Computed values

formula  case  functional  remark  result
α-cristobalite SiO2(101) with 4.9 single silanols per nm²  reaction O-SiMe2Cl* + NH3 → O-SiMe2(NH2)* + HCl (co-reactant's ligand exchange; following O-H* + SiMe2Cl2 → O-SiMe2Cl* + HCl; the grafted Si is bonded to one O of the surface), 1.63 nm² cell  transition-state theory on HSE06-D3(BJ)//r2SCAN+rVV10 with a ωB97M-V cluster correction  r2SCAN+rVV10 missed its lab check on barriers; a higher saddle may lie on the way; the products lie above the transition state  common logarithm of the reaction rate in s⁻¹ per open site under 1 Torr of reactant gas at 100 °C -3.0; common logarithm of the reaction rate in s⁻¹ per open site under 1 Torr of reactant gas at 200 °C -2.1; common logarithm of the reaction rate in s⁻¹ per open site under 1 Torr of reactant gas at 300 °C -1.6; common logarithm of the reaction rate in s⁻¹ per open site under 1 Torr of reactant gas at 400 °C -1.2; lg(k/s⁻¹) for passage over the barrier from the adsorbed state at 100 °C -0.6; lg(k/s⁻¹) for passage over the barrier from the adsorbed state at 200 °C 1.9
Cl-covered Ge(110)  reaction SiH4(g) + Cl* → SiH3* + HCl(g) (exchange with a surface group; the two bonds swap partners) at a surface Ge atom, 1.36 nm² cell  transition-state theory on ωB97M-V//r2SCAN+rVV10 with a CCSD(T) cluster correction  not checked against measurements; includes the strain of a crowded layer  common logarithm of the barrier-crossing frequency per free site, in s⁻¹, from the gas at 1 Torr and 300 °C -20.5; common logarithm of the barrier-crossing frequency per free site, in s⁻¹, from the gas at 1 Torr and 400 °C -17.0; common logarithm of the barrier-crossing frequency per free site, in s⁻¹, from the gas at 1 Torr and 500 °C -14.4; common logarithm of the rate constant in s⁻¹ for the adsorbed reactant to cross the barrier at 300 °C -13.9; common logarithm of the rate constant in s⁻¹ for the adsorbed reactant to cross the barrier at 400 °C -10.3
Si(110):H (1 H per top Si)  etch step (*Si)(*SiH)2SiH + NF2(g) → (*Si)(*SiH)2Si• + NHF2(g) (NF2• taking H), 1.25 nm² cell  transition-state theory on HSE06-D3(BJ)//r2SCAN+rVV10  this method missed its lab check on barriers; semilocal DFT tends to lower or remove radicals' barriers  log10 of the elementary-step rate per free surface site in s⁻¹ from the gas at p = 1 Torr and T = 25 °C -4.3; log10 of the elementary-step rate per free surface site in s⁻¹ from the gas at p = 1 Torr and T = 250 °C -1.3; log10 of the elementary-step rate per free surface site in s⁻¹ from the gas at p = 1 Torr and T = 600 °C 0.5